{"formula": "orthorhombic Ca3Hf2O7", "sg": "Cmc21", "xc": "r²SCAN", "cell volume per atom [A^3/atom]": 13}
{"formula": "tetragonal KTa25Te6Se4", "sg": "P4", "xc": "a learned potential, on a structure that the potential relaxed and DFT didn't", "volume after relaxation with a machine-learning interatomic potential instead of DFT [A^3/atom]": 22.17, "MLIP formation energy (MLIP-relaxed structure, no DFT relaxation) [eV per atom]": -0.329, "MLP-predicted formation energy with respect to competing phases for a structure relaxed by the MLP only, without DFT [meV atom⁻¹]": 36}
{"formula": "Sc2(CN2)3", "sg": "Pm", "xc": "HSE06", "calculated min. direct gap [eV]": 2.01}
{"formula": "Hf2Ag2N", "sg": "R-3m", "xc": "r²SCAN", "bulk modulus [GPa]": 133}